Simulation summary

crystal  theory  result
substitutional As on Si site 7, coordinated by 7 Ti, 2 Ge and 1 Si, in the amorphous layer at the Ti₀.₅₀(Si,Ge)0.50/Si₀.₅Ge₀.₅ interface (wide sample 3)  HSE06 + spin-orbit coupling  segregation energy from the bulk -1.20 eV; shift of the electron barrier -0.00929 eV
2-fold Ru(10-13) GB supercell with S_i at site 1 and S_Ru at the small-volume site  PET-MAD (a learned potential)  segregation energy per defect -0.559 eV; excess volume 0.619 Å
Si⁰–Si²⁺–O diffusion pathway for oxygen at the interface between (001) silicon and SiO₂ (model B, entry 30: Si–Si = 2.37 Å, Si–O–Si = 143°)  HSE06 (CP2K, on relaxed structures)  energy change in the hop 5.65 eV; migration barrier 6.04 eV
As migration along Si¹⁺–O–Sn (Sn on the Si⁴⁺ site) at the Si(110)/SiO₂ interface (model A, crossing 33, ∠Si–O–Si = 160°) under -3.0% strain  r2SCAN (VASP, on a learned potential's structure, spin orbit: False)  formation energy relative to the atom in crystalline Si -0.544 eV; energy change in the hop 3.52 eV
boron impurity occupying silicon site 8 in plane 4, surrounded by 4 Si, at an amorphous Ti₀.₅₀Si₀.₅₀ contact on silicon (wide sample 7)  PET-MAD (a learned potential, unrelaxed)  segregation energy from the bulk 0.037 eV
a Σ5(210) grain boundary in Cu with O in hole 1 and C in hole 2, in a 2-fold cell  PET-MAD (a learned potential)  segregation energy per defect -0.806 eV; boundary energy 0.0676 J/m²; excess volume 0.643 Å
As hop via Si(0)-Si(3+)-S (S replacing O, Si(110)/SiO₂ interface, model A, entry no. 43, r(Si-Si) = 2.37 Å, θ(Si-O-Si) = 145°) at strain ε = -1.2%  PET-MAD (a learned potential)  energy change in the hop 0.370 eV; migration barrier 0.931 eV
Al_Si in the film at the a-Ti₀.₅₀Si₀.₅₀/Si interface (sample 6, site 5, neighbors: 6 Ti, 2 Si)  DFT (r2SCAN)  volume added by the dopant 0.816 Å³; energy left once the dopant is taken out 0.00060 eV; volume change left once the dopant is taken out, in size 0.16 Å³
Sn_Si in the film at the a-Ti₀.₅₀Si₀.₅₀/Si interface (sample 3, site 4, neighbors: 7 Ti, 3 Si)  PET-MAD (a learned potential, unrelaxed)  segregation energy from the bulk 1.46 eV
O/W(110) at +2% strain  the mean of r2SCAN and BEEF-vdW  O adsorption energy at 1/4 ML -4.21 eV; O adsorption energy from 1/4 to 1/2 ML -4.16 eV; O adsorption energy from 1/2 to 1 ML -3.63 eV; change in work function at 1/4 ML -0.056 eV; upright O vibration at 1/4 ML 490 cm⁻¹; energy of swapping the top two layers under oxygen 0.00 eV/atom
a Σ3(111) grain boundary in Cu with S for its roomy atom and its tight atom taken out, in a 7-fold cell  r2SCAN (CP2K, on a learned potential's structure)  specific resistance 0.4083 fΩ m²
insertion AlF + H₃Si–OCH₃ → H₃Si–AlF–OCH₃  OrbMol (a learned potential, on PBE0 structures)  binding energy of the complex 32.36 kJ/mol; insertion barrier 54.66 kJ/mol; reaction energy -94.92 kJ/mol
ruthenium (10-13) grain boundary interstitially co-doped with carbon (sites 1 and 3) and oxygen (site 2)  LDA (SIESTA, unrelaxed, basis: double-ζ polarised, transmission mesh ang: 100)  specific resistance 0.7073 fΩ m²
Sb substituting for Ge in the amorphous Ti₀.₅₀(Si,Ge)0.50 contact film on Si₀.₅Ge₀.₅ (site 5 with 2 Ti, 2 Ge and 2 Si neighbors, wide sample 9)  a tunnelling model on HSE06 + spin-orbit coupling  log10 of the contact resistivity in Ω cm² -8.59
B jumping along the 148° Si(II)–O–Si(III) linkage (no. 19) in Si(001)/SiO₂ interface model B strained by -1.2%  PET-MAD (a learned potential)  formation energy relative to the atom in crystalline Si 2.60 eV; energy change in the hop 0.528 eV
Ga_Si in the film at the a-Ti₀.₃₃Si₀.₆₇/Si interface (sample 4, site 14, neighbors: 6 Ti, 2 Si)  a tunnelling model on r2SCAN (VASP, relaxed)  log10 of the contact resistivity in Ω cm² -9.03
Σ11(113) GB in Cu with two O interstitials (sites 1 and 2) in a 2× supercell  DFT (r2SCAN)  segregation energy per defect -0.754 eV; boundary energy -0.784 J/m²; excess volume 0.875 Å
oxygen adsorbed on Re(0001)  r2SCAN (our DFT code, four layers)  O adsorption energy at 1/4 ML -3.84 eV; O adsorption energy from 1/4 to 1/2 ML -3.72 eV; O adsorption energy from 1/2 to 1 ML -3.30 eV; change in work function at 1/4 ML 0.10 eV; upright O vibration at 1/4 ML 540 cm⁻¹
+0.8%-strained Mo/Rh/Ir(111) surface (one Mo layer) with adsorbed oxygen  PET-MAD (a learned potential)  O adsorption energy at 1/4 ML -5.24 eV; O adsorption energy from 1/4 to 1/2 ML -5.15 eV; O adsorption energy from 1/2 to 1 ML -4.68 eV; upright O vibration at 1/4 ML 524 cm⁻¹
B for Si in plane 1 (site 1, with 2 Ge and 2 Si as neighbours) at a contact of amorphous Ti0.50(Si,Ge)0.50 on Si0.5Ge0.5, sample 13  a tunnelling model on r2SCAN (VASP, relaxed)  log10 of the contact resistivity in Ω cm² -9.05
C-segregated Σ11(113) GB of Cu (2× cell, interstitial position 1)  r2SCAN (our DFT code, on a learned potential's structure, coarse mesh)  segregation energy per defect -0.952 eV; boundary energy -0.37 J/m²
Σ5 (210) boundary in iridium  DFT (r2SCAN)  boundary energy 1.62 J/m²; excess volume 0.393 Å; specific resistance 0.4867 fΩ m²
W Σ7(123) GB with interstitial F at site 1  PET-MAD (a learned potential)  segregation energy per defect -3.98 eV; excess volume 0.651 Å
Na diffusion via the O-Si⁴⁺-O pathway in amorphous SiO₂ (model D, site 18, Si-O-Si bond angles of 116° and 148°)  PET-MAD (a learned potential)  energy change in the hop 1.65 eV; migration barrier 3.81 eV